DFT results

Crystal & System & Method & Remark & NQCC C_Q for ¹⁷O [MHz] & η (EFG) \\
\hline
amorphous InGaZnO₄ (a-InGaZnO₄) & O atom (bonded to 2 In and 1 Ga; 3.43 Å from the defect) at interstitial H (charge -1; as a hydroxyl; nearest metals Zn at 2.3 Å, Ga at 2.5 Å, Zn at 2.8 Å, Ga at 2.9 Å and Ga at 3.2 Å) & r2SCAN & such values missed their lab check; a learned potential made the glass; it may ionize in a larger cell; metals trap two of the electrons, and in HSE06 such forms are almost never as stable as charge +1; includes a lasting rearrangement of the glass & 3.62 & 0.78 \\